compound & space group & method & reflectance (450 nm) [%] & reflectance (550 nm) [%] & reflectance (633 nm) [%] & reflectance (650 nm) [%] \\
\hline
Pd6GaTe & P4/mmm & r2SCAN meta-GGA & 63 & 63 & 65 & 65 \\
V2CrCo & P4/mmm & r2SCAN meta-GGA & 59 & 59 & 54 & 53 \\
Hf2FeCo & Fm-3m & r2SCAN meta-GGA & 49 & 51 & 46 & 45 \\
ScTaFe2 & P4/mmm & r2SCAN meta-GGA & 55 & 52 & 52 & 52 \\